Simulation summary

## Na-doped CdTe (F-43m, 9.0×10²⁰ cm⁻³, 6.25% of Cd sites substituted), periodic array of neutral dopants, at the undoped r2SCAN+rVV10 lattice, no spin-orbit coupling
TASK on r2SCAN geometries results
remark: not checked against measurements
valence band maximum relative to the Fermi level in the undoped crystal with the same hole density and a uniform neutralising background: 0.198 eV

## wurtzite gallium nitride, Mn(Ga)–Sn(Ga) center, charge 0, spin 5/2, about C1 symmetry, nucleus: Ga with 4 N at 1.91 to 1.96 Å, 3.19 Å from the atom with the most spin
HSE results
remark: the isotropic part lacks core polarization
⁶⁹Ga A-tensor eigenvalue of least magnitude: 7.64 MHz
⁶⁹Ga principal hyperfine coupling constant (second largest in magnitude): 8.35 MHz
gallium-69 hyperfine parameter along the principal axis of strongest coupling: 9.86 MHz

## ferroelectric o-phase (Pca21) Hf0.5Zr0.5O2 (111) layer between two grounded Ru (0001) contacts, 6 cation planes thick, ordered alloy, hcp Ru strained to fit the film, abrupt single-domain model, polarization counted from cubic fluorite, with In in place of all the outermost cations and 1/2 O removed for each outermost cation at its top interface, polarized toward the top interface
PBEsol on r2SCAN+rVV10 geometries results
remark: the same calculation in HSE06 missed its lab check
Φ_n (P pointing away from the interface): 1.62 eV
n-type Schottky barrier with polarisation pointing towards the interface: 2.58 eV
Φ_p (P pointing away from the interface): 2.38 eV
hole barrier Φ_h at the interface with positive bound polarization charge: 1.42 eV

## Sb2Te3 in R-3m, tetradymite structure, in shear on (0001) along [2-1-10], other stresses relaxed
r2SCAN+rVV10 results
shortest Sb–Te bond length at peak stress among bonds present in the unstrained crystal: 3 Å
longest Sb-Te distance at maximum stress among pairs that are neighbours in the undeformed lattice: 3.17 Å

## initially unpassivated gold (111) surface with chlorine adsorbed to an areal density of 13.7 atoms/nm², 0.87 nm² cell
r2SCAN+rVV10 results
remark: a rebuilt layer, which a real surface needn't reach
mean Bader charge before modification of surface Au bonded to 1 Cl of the added atoms: -0.03 e
mean QTAIM (Bader) atomic charge of surface Au in the modified surface, 1 added Cl attached: 0.16 e
mean Au–Au back-bond length before modification, for back bonds that stay intact, surface Au bonded to 1 of the added Cl: 2.906 Å
post-modification average Au–Au back-bond distance (unbroken bonds) at surface Au sites with 1 added Cl: 2.882 Å

## antimony-doped anatase TiO2 (I41/amd), 1.56% Ti-site substitution, 4.6×10²⁰ cm⁻³, periodic array of neutral dopants, at the undoped r2SCAN lattice, no spin-orbit coupling
LAK on r2SCAN geometries results
remark: the same calculation in HSE06 missed its lab check
cc component of the optical mass tensor for undoped host bands rigidly filled to the same electron density: 5.13 m0
optical effective mass perpendicular to the c axis (undoped host, rigid bands, same electron concentration): 0.563 m0

## aminated monoclinic HfO2(001), with 3.8 bridging NH2 and 3.8 bridging OH per nm², loss peak (mostly the symmetric N-H stretch of NH2 bonded to two Hf) in the infrared difference spectrum (after less before, reacting groups only, field normal to the surface, 20 cm-1 line width) of the step N-H* + HfCl4 → N-HfCl3* + HCl, 1.1 nm² cell
r2SCAN+rVV10 results
remark: such values missed their lab check in r2SCAN+rVV10; the product may have lower forms
harmonic normal-mode frequency: 3474 cm-1

## zirconium carbide (ZrC) in No. 225, vacancy-mediated iron diffusion, on Zr's site, paired with a vacancy of Zr
RPBE on r2SCAN geometries results
remark: not checked against measurements
vacancy–solute binding energy, positive for attraction: 2.04 eV